Calculated properties

r²SCAN predicts that BaGaThTaN3 in Cmcm has a D_calc of 8.85 g/cm³, a ΔE vs. competing phases of -23 meV atom⁻¹, a cohesive energy of the solid of 6.12 eV atom⁻¹ and a density of states at the Fermi level of 0.23 per eV per atom.
r²SCAN gives Ti6Sn2N in Fm-3m, cubic a D_calc of 6.18 g/cm³, a ΔE vs. competing phases of 55 meV atom⁻¹, a cohesive energy of the solid of 5.09 eV atom⁻¹ and a density of states at the Fermi level of 0.47 per eV per atom.
r²SCAN predicts that PdCrO4 in Cmmm, orthorhombic has a D_calc of 6.18 g/cm³, a ΔE vs. competing phases of 37 meV atom⁻¹ and a cohesive energy of the solid of 4.45 eV atom⁻¹.
r²SCAN predicts that CuAlP4 in P21/c, monoclinic has a D_calc of 3.13 g/cm³, a ΔE vs. competing phases of 63 meV atom⁻¹ and a cohesive energy of the solid of 3.80 eV atom⁻¹.
r²SCAN predicts that Nb4ZnC2 in P63/mmc has a D_calc of 7.61 g/cm³, a ΔE vs. competing phases of 62 meV atom⁻¹, a cohesive energy of the solid of 6.54 eV atom⁻¹ and a density of states at the Fermi level of 0.37 per eV per atom.
r²SCAN predicts that SnWO4 in Pnma, orthorhombic has a D_calc of 5.66 g/cm³ and a cohesive energy of the solid of 5.75 eV atom⁻¹.
r²SCAN predicts that Hf7ZrO16 in P-1 has a D_calc of 9.55 g/cm³, a ΔE vs. competing phases of 0 meV atom⁻¹ and a cohesive energy of the solid of 7.78 eV atom⁻¹.
r²SCAN predicts that ScAu2Ga in Cmcm, orthorhombic has a D_calc of 11.59 g/cm³, a ΔE vs. competing phases of 31 meV atom⁻¹, a cohesive energy of the solid of 4.09 eV atom⁻¹ and a density of states at the Fermi level of 0.46 per eV per atom.
r²SCAN gives Ca2LaPI4 in P3m1 a D_calc of 4.08 g/cm³, a ΔE vs. competing phases of 44 meV atom⁻¹ and a cohesive energy of the solid of 3.87 eV atom⁻¹.
r2SCAN+rVV10 gives RbGaSe2 in C2/c, monoclinic a D_calc of 4.21 g/cm³, a ΔE vs. competing phases of 43 meV atom⁻¹ and a cohesive energy of the solid of 3.42 eV atom⁻¹.
r²SCAN gives Ta8SbSe in Pmma a D_calc of 13.88 g/cm³, a ΔE vs. competing phases of 59 meV atom⁻¹ and a density of states at the Fermi level of 0.68 per eV per atom.
HSEsol gives Mg15BeGe16Sb31P in P1 a D_calc of 4.64 g/cm³.
r2SCAN+U predicts that Y3MoO7 in C2221, orthorhombic has a D_calc of 5.48 g/cm³ and a ΔE vs. competing phases of 4 meV atom⁻¹.
r²SCAN gives BaPtSi in I41md a D_calc of 7.98 g/cm³, a ΔE vs. competing phases of 235 meV atom⁻¹, a cohesive energy of the solid of 4.97 eV atom⁻¹ and a density of states at the Fermi level of 0.38 per eV per atom.
optB86b-vdW predicts that CuZnSe2 in R3m, rhombohedral has a D_calc of 5.50 g/cm³, a ΔE vs. competing phases of 37 meV atom⁻¹ and a density of states at the Fermi level of 0.48 per eV per atom.
r²SCAN gives CsYAu4 in P6/mmm, hexagonal a D_calc of 9.91 g/cm³, a ΔE vs. competing phases of 35 meV atom⁻¹, a cohesive energy of the solid of 3.68 eV atom⁻¹ and a density of states at the Fermi level of 0.26 per eV per atom.
r²SCAN predicts that InGaO3 II has a D_calc of 6.71 g/cm³, a ΔE vs. competing phases of -2 meV atom⁻¹ and a cohesive energy of the solid of 4.72 eV atom⁻¹.
r2SCAN+rVV10 gives V2S5 in P-3m1 a D_calc of 3.12 g/cm³, a ΔE vs. competing phases of 181 meV atom⁻¹, a cohesive energy of the solid of 4.35 eV atom⁻¹ and a density of states at the Fermi level of 0.24 per eV per atom. Experimentally, V2S5 (phase not stated) has a density of 3 g/cm³ (288 to 298 K).
r²SCAN predicts that EuNi2As2 in P4/nmm, tetragonal has a D_calc of 8.40 g/cm³, a ΔE vs. competing phases of -24 meV atom⁻¹, a cohesive energy of the solid of 4.24 eV atom⁻¹ and a density of states at the Fermi level of 0.76 per eV per atom.
r2SCAN+D4 predicts that BSe in R3m, rhombohedral has a D_calc of 4.56 g/cm³ and a ΔE vs. competing phases of 30 meV atom⁻¹.
r²SCAN gives RbBa2La18Cu32Au6 in R-3m, rhombohedral a D_calc of 7.38 g/cm³, a cohesive energy of the solid of 4.04 eV atom⁻¹ and a density of states at the Fermi level of 0.642 per eV per atom.
r2SCAN+rVV10 gives Sc11Te16 in P2/m, monoclinic a D_calc of 5.31 g/cm³, a ΔE vs. competing phases of 2 meV atom⁻¹, a cohesive energy of the solid of 4.64 eV atom⁻¹ and a density of states at the Fermi level of 0.24 per eV per atom.
r2SCAN+rVV10 predicts that ordered BaHf0.25Ti0.75O3 in I4mm, tetragonal has a D_calc of 6.71 g/cm³, a ΔE vs. competing phases of 6 meV atom⁻¹ and a cohesive energy of the solid of 6.77 eV atom⁻¹.
r²SCAN gives CdSnN2 in Pna21, orthorhombic a D_calc of 6.89 g/cm³, a ΔE vs. competing phases of 117 meV atom⁻¹ and a cohesive energy of the solid of 3.37 eV atom⁻¹.